{"formula": "monoclinic HfO₂", "case": "V_O, fourfold O site, charge +2", "xc": "PBEsol", "remark": "a lower structure may have been missed; this charge state may not be the stable one", "d(vacancy–O) for the closest O [angstrom]": 2.22, "vacancy–O distance (2nd nearest O atom) [angstrom]": 2.30, "d(vacancy–Hf) for the closest Hf [angstrom]": 2.33, "vacancy–Hf distance (2nd nearest Hf atom) [angstrom]": 2.34, "distance from the vacancy to the 3rd nearest Hf atom [angstrom]": 2.37, "distance of the 4th nearest hafnium atom from the vacant lattice site [angstrom]": 2.40}